ordered Hf₀.₅Zr₀.₅O₂ (space group Pc), aluminum-for-hafnium substitution next to a tantalum-for-hafnium substitution, an ordered alloy, in its lowest form at each charge
functional: HSE06 hybrid DFT
remark: the supercell may bias an open shell's anisotropy; not checked against measurements
(+1/0) charge transition level above the VBM at -1.5% hydrostatic volume change: 0.901 eV
(+1/0) charge transition level above the VBM at +1.5% hydrostatic volume change: 0.924 eV
thermodynamic transition level ε(+1/0) relative to the valence band maximum under -2% biaxial strain in the (001) plane: 0.937 eV
thermodynamic transition level ε(+1/0) relative to the valence band maximum under +2% biaxial strain in the (001) plane: 0.875 eV
Fermi level above EV at which the stable charge state changes between +1 and 0, at -1% strain under uniaxial stress along [100]: 0.922 eV
Fermi level above EV at which the stable charge state changes between +1 and 0, at +1% strain under uniaxial stress along [100]: 0.902 eV

β-gallium oxide (space group C2/m), calcium-for-gallium substitution next to a silicon-for-gallium substitution, in its lowest form at each charge
functional: HSE06 hybrid DFT
remark: the supercell may bias an open shell's anisotropy; not checked against measurements
(+1/0) charge transition level above the VBM at -1.5% hydrostatic volume change: 0.494 eV
(+1/0) charge transition level above the VBM at +1.5% hydrostatic volume change: 0.525 eV
thermodynamic transition level ε(+1/0) relative to the valence band maximum under -2% biaxial strain in the (001) plane: 0.507 eV
thermodynamic transition level ε(+1/0) relative to the valence band maximum under +2% biaxial strain in the (001) plane: 0.426 eV
Fermi level above EV at which the stable charge state changes between +1 and 0, at -1% strain under uniaxial stress along [100]: 0.504 eV
Fermi level above EV at which the stable charge state changes between +1 and 0, at +1% strain under uniaxial stress along [100]: 0.506 eV